DFT results

When Ni$_{5}$CdP in P4/mmm, No. 123 is calculated with SevenNet-l3i5 (machine-learned potential) (remark: without LO-TO splitting), the highest zone-center phonon is 348 cm⁻¹. In the lab, Al2Te3 (hexagonal, P63mc) shows a band gap of 2.3 eV. We ran HSE06 on Al2Te3 in R-3c and found that its calculated smallest direct gap is 0.781 eV. We ran PBEsol on MgCeRu$_{2}$P$_{2}$ in P$\bar{3}$m1, No. 164 and found that its formation energy is -0.77 eV per atom. When Ta$_{2}$VFe$_{3}$ in R$\bar{3}$m, No. 166 (ε$_{biax}$ = +1.5% in the (0001) plane) is calculated with SevenNet-0 (machine-learned potential), the energy relative to the unstrained cell is 4.595 meV/atom and the mean in-plane stress, positive in tension is 3.702 GPa. We ran BEEF-vdW on Fe$_{4}$ZnGa$_{3}$ in R$\bar{3}$m, No. 166 and found that its density of states within about 0.2 eV of the Fermi level is 1.195 states/eV per atom, its spin polarisation near the Fermi level is -75.50 % and its largest spin moment on one atom is 1.367 μB. We ran r²SCAN+D3(BJ) on BaSr2Ca3 in P4/mmm (-2% biaxial strain in the (100) plane) and found that its density of states within about 0.2 eV of the Fermi level is 1.350 states/eV per atom, its energy relative to the unstrained cell is -0.268 meV/atom and its mean in-plane stress, positive in tension is -0.020 GPa. We ran rev-vdW-DF2 on C$_{34}$H$_{20}$F$_{4}$O$_{2}$ in P$\bar{1}$, No. 2 and found that its calculated band gap is 1.07 eV. When SrLa$_{2}$SnO$_{6}$ in R$\bar{3}$, No. 148 is calculated with SG4, the electron effective mass is 0.49 electron masses. When In$_{3}$Ga$_{4}$P$_{6}$As in R3m, No. 160 (ε$_{biax}$ = +3% in the (0001) plane) is calculated with LDA, the hole mass (harmonic mean over directions) is 0.345 m_e. We ran PET-MAD-S 1.6 (machine-learned potential) on Cd5SnSe4Te2 in Pmm2 and found that its lowest optical phonon at the zone centre (negative if imaginary) is -113.8 cm⁻¹. When MnHfF6 in R-3 is calculated with r2SCAN, the magnetic moment is 0.62 μB per atom. When Fe$_{4}$Ir in I4/m, No. 87 (ε$_{biax}$ = +2.4% in the (100) plane) is calculated with PBEsol (remark: doubtful), the energy relative to the unstrained cell is 12.49 meV/atom. Experimentally, HgSe (F-43m) at ambient pressure has an electron mass of 0.03 m_e (density-of-states). We ran rev-vdW-DF2 on cinnabar-type HgSe in P3221 (at 2 GPa) and found that its electron effective mass is 1.70 electron masses. When Au3NbS2Se2 in Cmm2 is calculated with PET-OMat-S (machine-learned potential), the lowest optical phonon at the zone centre (negative if imaginary) is 24.62 cm⁻¹. We ran r²SCAN+D3(BJ) on C$_{4}$H$_{10}$N$_{4}$O$_{2}$ in P2$_{1}$/c, No. 14 (sheared by +5.4% between the [010] and [001] axes) (remark: doubtful) and found that its hole mass (harmonic mean over directions) is 6.047 m_e. We ran r2SCAN on IrCo$_{2}$Ni$_{2}$ in P4/n, No. 85 and found that its volume is 11.6 Å³ per atom. We ran WC on Mn$_{2}$Pt$_{3}$ in I4/mmm, No. 139 (remark: not the ground state) and found that its density of states within about 0.2 eV of the Fermi level is 0.746 states/eV per atom, its spin polarisation near the Fermi level is 23.68 % and its largest spin moment on one atom is 3.751 μB. We ran PBEsol on Co3GeSi in Cmcm (-1.6% biaxial strain in the (001) plane) and found that its magnetic moment is 0.25 μB per atom. When Ga3Al5N7As in R3m is calculated with PBEsol, the density of states within about 0.4 eV of the Fermi level is 0.137 states/eV per atom. We ran PBEsol on Lu2SSe2 in Immm (+2% uniaxial strain along [001], other dimensions held) and found that its hole mass (harmonic mean over directions) is 0.330 m_e, its energy relative to the unstrained cell is 1.660 meV/atom and its uniaxial stress, positive in tension is 1.166 GPa. When Sc4Pt2PdNi in R-3m (at 8 GPa) is calculated with PBEsol, the volume is 16.0 Å³ per atom. We ran PBEsol on Hf$_{4}$CN in I4$_{1}$md, No. 109 and found that its formation energy is -1.02 eV per atom. When Cs$_{2}$AuRhCl$_{6}$ in Fm$\bar{3}$m, No. 225 is calculated with WC, the density of states within about 0.2 eV of the Fermi level is 0.890 states/eV per atom. We ran HSE06 on Ta2MnPt9 in P4/mmm and found that its volume is 15.4 Å³ per atom.